## excess argon atom in a-Ta<sub>36</sub>Si<sub>14</sub>N<sub>50</sub>, in one cell, at the highest saddle of the easiest endless path, with nearby atoms N 2.45, N 2.46, Ta 2.52, N 2.54, N 2.56, Ta 2.58, Ta 2.64, Ta 3.09 Å away
r²SCAN results
remark: a learned potential made the glass; no mode is imaginary here, as the unstable one also moves the host
Ar vibrational frequency (frozen host, lowest of three modes): 166 cm⁻¹
second-highest of the three vibrational frequencies of Ar in the frozen host: 287 cm⁻¹
vibration frequency of the stiffest of the three argon modes in a static host: 316 cm⁻¹